Compound, Space group, Functional, Result
MnSr2O3F, P4/nmm, r2SCAN+U, theoretical direct gap E_g^dir 1.47 eV
RuOF, Pmn21, r2SCAN meta-GGA, theoretical direct gap E_g^dir 0.48 eV
LaRb3Br6, R-3, r2SCAN0, theoretical direct gap E_g^dir 6.90 eV; mass density 3.14 g/cc; signed distance to the hull of all other phases (positive above) 41 meV/atom
CuNa2BP2, Ibam, HSE06 hybrid DFT, theoretical direct gap E_g^dir 1.42 eV
MnF3, C2/c, r2SCAN+U+rVV10, theoretical direct gap E_g^dir 0.85 eV
AlRa2SeBr5, Cc, HSE06 hybrid DFT, theoretical direct gap E_g^dir 3.88 eV
ThNCl, P4/nmm, HSE06 hybrid DFT, theoretical direct gap E_g^dir 3.96 eV
Cs6Fe4O9, C2, r2SCAN+rVV10, theoretical direct gap E_g^dir 2.51 eV
WCs2Se4, Fd-3m, HSE06 hybrid DFT, theoretical direct gap E_g^dir 2.54 eV
NaLi3S2O8, C2, HSE06 hybrid DFT, theoretical direct gap E_g^dir 7.78 eV; mass density 2.51 g/cc
PTeCl, P63mc, HSE06 hybrid DFT, theoretical direct gap E_g^dir 1.56 eV
MgTeO3, R-3, DFT (PBE), theoretical direct gap E_g^dir 4.00 eV